DFT results

When a Ga atom (with a share of the trapped electrons; neighbours O at 1.86, 1.86 and 1.93 Å; nearest metal In at 2.65 Å; 1.8 Å from the defect) at an O vacancy (charge 0; the missing O was bonded to 2 In and 1 Ga; nearest metals Ga at 1.8 Å, In at 1.8 Å, In at 2.7 Å, Ga at 2.9 Å and Zn at 3.3 Å) in underdense amorphous InGaZnO4 of density 5.53 g/cm³ is calculated with HSE06 ΔSCF on r2SCAN geometries (remark: not checked against measurements; a learned potential made the glass), the Ga 2p BE shift vs. mean Ga BE of the defect-free film is -0.73 eV. We ran HSE06 ΔSCF on r2SCAN geometries on the nitrogen–nitrogen complex (N_O–N_O) in beta-Ga2O3 (charge 0, on the O site with 3 Ga at 1.84 to 1.94 Å, atom: Ga with 3 O at 1.84 to 1.87 Å and 1 N at 1.94 Å, 1.9 Å from the defect) (remark: such values missed their lab check, which had only other elements) and found that its Ga 2p binding energy shift with respect to the corresponding site in the pristine bulk is -0.08 eV and its Ga 2p XPS chemical shift vs. the mean of all gallium sites in the defect-free crystal is -0.03 eV.